Calculated properties

Within r²SCAN on r²SCAN+rVV10 geometries, a free-standing (0001) film of 7 cation layers cut from α (corundum, R-3c) Al2O3 (indexed on a 4.8 × 4.8 × 13.0 Å cell, 2×2 cell, bare, doped with 2 Ca for Al and 1 O vacancy per 78 Å² cell, dopants in the outermost cation layer) (remark: the same calculation in r2SCAN+rVV10 missed its lab check; includes a lasting rearrangement of the host with the dopants in the middle) is found to have a segregation energy from the film's middle (negative if favorable) of -1.934 eV per Ca. Within r²SCAN+rVV10, a freestanding anatase-phase (I41/amd) TiO2 nanosheet with (101) faces and 6 cation layers (Ca-doped on Ti sites in a 2×1 cell, 1 Ca and 1 O vacancy per 39 Å² cell, bare, dopants in the outermost cation layer) (remark: this method missed its lab check) is found to have a segregation energy from the film's middle (negative if favorable) of -1.229 eV per Ca. Within PBEsol on r²SCAN+rVV10 geometries, a freestanding (001)-oriented Hf0.5Zr0.5O2 thin film 6 cation layers thick, cut from the ferroelectric orthorhombic Pca2_1 phase (c-axis polar, Hf and Zr planes alternating, (1×2) cell, 2 OH⁻ adsorbed at the positive polar face and 2 H⁺ at the negative polar face, 1 Ca substituted for Hf and 1 O vacancy in each 53 Å² cell, dopants in the first cation layer of the negative polar face) (remark: the same calculation in r2SCAN+rVV10 missed its lab check; includes a rearrangement of a face with the dopants in the middle) is found to have a segregation energy from the film's middle (negative if favorable) of -0.986 eV per Ca.